When the etch step (*O)2SiF2 + HF(g) + H2O(g) → (*O)SiF3 + *OH + H2O(g) (HF breaking the Si-O back bond, with H2O as the proton's relay; once the site has reacted with 2 HF) on bare α-quartz SiO2(0001), dangling bonds closed as Si–O–Si bridges (supercell cross-section 1.44 nm²) is calculated with rev-vdW-DF2//r2SCAN+rVV10 (remark: not checked against measurements; a better way to the gas may need less), the desorption energy E_des of the volatile product is 0.59 eV.